Computed values

Crystal & Space group & Functional & Maximum magnetic moment on an individual atom [Bohr magnetons] & Magnetic polarization J [T] & Energy by which FM order is favored over the best competing order [meV per magnetic atom] \\
\hline
rhombohedral NaVI$_{3}$ & R-3 & DFT (r2SCAN) & 2.69 & 0.21 & 0.0 \\